First-principles data

With HSE06, we obtain for Cu2SiTe3 (Cm) a mean atomic volume of 26.3 Å^3/atom.

With vdW-DF2, we obtain for a sheet of trigonal InSiTe$_3$ (P$\bar{3}$1m, trigonal) (1L) an energy of cleavage of 0.23 J/m2.

Calculations on indium-site lead (Pb$_\text{In}$) (6-fold site) in orthorhombic BiIn$_2$Se$_4$ (Imma, orthorhombic) (1 out of 8) with r2SCAN yield an electronic DOS in a window of about ±0.4 eV centered on the Fermi energy of 0.192 states/eV per atom.

With WC, we obtain for Mg3HfTiMnN6 (C2) a net magnetization of 0.25 Bohr magnetons per atom.

Calculations on monoclinic Ba$_2$Bi$_2$O$_2$Te$_3$ (C2/m, monoclinic) with PBEsol yield a modulus of rigidity (Hill average) of 20.15 GPa, an isotropic Young's modulus in the Voigt–Reuss–Hill (VRH) scheme of 50.84 GPa, a Poisson's ratio (Hill) of 0.261, an isotropic aggregate V$_P$ of 2.991 km s⁻¹ and an isotropic aggregate V$_S$ of 1.701 km s⁻¹.

Calculations on the (001) surface of LiCeSn2 (Cmcm) (6.8 Å film) with PBEsol+SOC yield an electronic DOS in a window of about ±0.2 eV centered on the Fermi energy of 2.697 states/eV per atom.

With HSE06, we obtain for the (0001) surface of Fe3Ir (R-3m) (4.3 Å film) an electronic DOS in a window of about ±0.2 eV centered on the Fermi energy of 0.244 states/eV per atom, a spin polarisation in the vicinity of the Fermi level of -30.01 % and a highest spin magnetic moment among all atomic sites of 3.292 μB.

Calculations on indium-site lead (Pb$_\text{In}$) (site 2 of 2) in rhombohedral Br$_3$InTl (R3, rhombohedral) (1 out of 6) with r2SCAN (remark: doubtful: the moment doesn't fit the electron count, so bands are partly filled on this k-mesh) yield a calculated widest DOS gap near the Fermi level E$_F$ of 0.539 eV and a calculated electronic gap between occupied and empty levels of 0.000 eV.

With MS-B86bl, we obtain for magnesium-site gold (Au$_\text{Mg}$) in tetragonal AgInMg$_2$Se$_4$ (I$\bar{4}$2m, tetragonal) (6.25% Au substitution) a net spin magnetisation per cell of 1 μB and a highest spin magnetic moment among all atomic sites of 0.210 μB.

With LDA, we obtain for S substituting for O in Ca2LaBiO6 (R-3) (16.7% S) (remark: doubtful) a calculated widest DOS gap near the Fermi level E$_F$ of 1.937 eV.

Calculations on rhombohedral AuCuNi$_3$Zr (R3m, rhombohedral) with SevenNet-0 (machine-learned potential) yield a mean atomic volume of 13.6 Å^3/atom.

With SCAN, we obtain for Pt substituting for Ge in MgGeP2 (I-42d) (1 in 8) (remark: doubtful: it includes the strain energy of another functional's geometry) a substitution energy E$_{sub}$ of 1.10 eV.